- B2 ScAl [Pm-3m]: Meep, on r2SCAN ER of the wire-grid polarizer (WGP) at 193 nm 22.2 dB, 193 nm transmittance as a wire-grid polarizer 36 %
- Ni$_3$Zn$_2$SbO$_8$ [R-3m]: Meep, on r2SCAN ER of the wire-grid polarizer (WGP) at 193 nm 20.3 dB, 193 nm transmittance as a wire-grid polarizer 33 %
- Pt-Au compound Pt$_7$Au$_2$ [P-31m]: Meep, on r2SCAN+rVV10 ER of the wire-grid polarizer (WGP) at 193 nm 18.4 dB, 193 nm transmittance as a wire-grid polarizer 28 %
- magnesium copper arsenide MgCuAs [P4/nmm], gap: own, wavelength: 193, period: 100, width: 30, height: 150: Meep, on r2SCAN ER of the wire-grid polarizer (WGP) at 193 nm 18.5 dB, 193 nm transmittance as a wire-grid polarizer 34 %
- Sm-Pd-Ga compound SmPdGa [Pnma]: Meep, on r2SCAN ER of the wire-grid polarizer (WGP) at 193 nm 13.3 dB, 193 nm transmittance as a wire-grid polarizer 25 %
- terbium chromium germanide TbCr$_6$Ge$_6$ [Amm2]: Meep, on r2SCAN ER of the wire-grid polarizer (WGP) at 193 nm 19.8 dB, 193 nm transmittance as a wire-grid polarizer 33 %
- lithium trisilicate [Pbcm]: Meep, on r2SCAN with the gap of HSE06 ER of the wire-grid polarizer (WGP) at 193 nm 0.1 dB, 193 nm transmittance as a wire-grid polarizer 97 %
- orthorhombic perovskite neodymium scandate, gap: G0W0, wavelength: 193, period: 100, width: 30, height: 150: Meep, on r2SCAN with the gap of G₀W₀@r2SCAN ER of the wire-grid polarizer (WGP) at 193 nm 0.4 dB, 193 nm transmittance as a wire-grid polarizer 95 %